Computed values

r²SCAN run on monoclinic CoW15B16 (space group C2, monoclinic), dilute solid solution of cobalt finished: impurity solution enthalpy = 0.31 eV, enthalpy of solution of the dopant at saturation = 1.09 eV, change in supercell volume induced by a single dopant atom = -3.5 Å3, solute-vacancy binding energy = -0.24 eV
r²SCAN run on Zr48Si15As (space group P1), dilute As solute finished: impurity solution enthalpy = -3.51 eV, enthalpy of solution of the dopant at saturation = -0.18 eV, change in supercell volume induced by a single dopant atom = 0.3 Å3, solute-vacancy binding energy = -0.02 eV